{"formula": "bare Ru(0001) surface", "case": "reaction [C4H7O]* + Ru(PhEt)(Et-chd) → [C4H7O]Ru(PhEt)* + Et-chd (Ru(PhEt)(Et-chd) = (1-ethyl-1,4-cyclohexadiene)(ethylbenzene)ruthenium) at a full inhibitor layer of butanal (bound by butanal → C4H7O* + ½ H2; 3.8 per nm²), 1.57 nm² cell", "xc": "rev-vdW-DF2//r2SCAN+rVV10", "remark": "not checked against measurements", "reaction energy (from the separated reactants to the separated products) [eV]": 1.21}
{"formula": "the reaction Mo(CH2CHCHCH2)(CH2CHCCH2)* → Mo(CH2CHCHCH2)* + CH2CHCCH2* on Mo(110)", "xc": "RPBE//rev-vdW-DF2", "remark": "this method puts whole depositions too far uphill", "reaction energy (each species adsorbed separately) [eV]": -0.48}
{"formula": "amorphous SiO2 surface bearing 4.1 OH groups per nm²", "case": "reaction O-[C2H6ClSi]* + Ru(EtCp)2 → O-Ru(EtCp)* + [C2H6ClSi]EtCp (Ru(EtCp)2 = bis(ethylcyclopentadienyl)ruthenium) at a full inhibitor layer of dichlorodimethylsilane (bound by SiMe2Cl2 + H* → SiC2H6Cl* + HCl; 2.8 per nm²), less one molecule per cell,, 1.45 nm² cell", "xc": "HSE06-D3(BJ)//r2SCAN+rVV10", "remark": "not checked against measurements; one patch of a glass that a learned potential made; the slab has a lower form", "reaction energy (from the separated reactants to the separated products) [eV]": 3.27}